Computed values

crystal, case, method, remark, electric quadrupole interaction constant C_Q(⁶⁷Zn) [MHz]
"InGaZnO4 (amorphous, low density, 5.53 g/cm³)", "Zn atom (bonded to 4 O; to 5 O without the defect; 2.36 Å from the defect) at an O vacancy (charge +2; the missing O was bonded to 2 Ga and 3 Zn; nearest metals Zn at 2.1 Å, Ga at 2.2 Å, Zn at 2.4 Å, Zn at 2.4 Å and Ga at 2.8 Å)", LAK on r2SCAN geometries, such values missed their lab check; a learned potential made the glass; includes a lasting rearrangement of the glass, 15.9